First-principles data

crystal; space group; system; method; remark; ²⁷Al isotropic hyperfine coupling constant [MHz]; ²⁷Al anisotropic hyperfine constant b (A∥ = a + 2b) [MHz]
w-aluminium nitride; -; H in an interstitial position (H_i), charge 0, spin 1/2, about C3v symmetry, nucleus: Al with 4 N at 1.89 to 1.90 Å, 2.45 Å from the atom with the most spin, mean of 3 alike; HSE06; "this charge is never the stable one; the isotropic part lacks core polarization"; 4.49; 1.03
α-aluminum(III) oxide; R-3c, no. 167; W in an interstitial position (W_i), charge +1, spin 1/2, about Ci symmetry, nucleus: Al with 6 O at 1.83 to 1.98 Å, 3.68 Å from the atom with the most spin, mean of 2 alike; PBEsol on HSE06 geometries; the isotropic part lacks core polarization; 12.7; 0.90